Computed values

P-6m2 WN(0001) on Cmcm Y3Ge4(001) by r²SCAN+rVV10 -> work of separation 3.94 J/m², shortest distance across 2.49 Å, contact potential 1.18 eV
interface of MgS with ZnSe0.9375Te0.0625, (001) orientation, at the in-plane lattice constant of GaAs by HSE06 + spin-orbit coupling -> electron barrier from the first layer into the second -0.549 eV, hole barrier from the first layer into the second -1.805 eV, calculated first layer's gap 4.534 eV, calculated second layer's gap 2.180 eV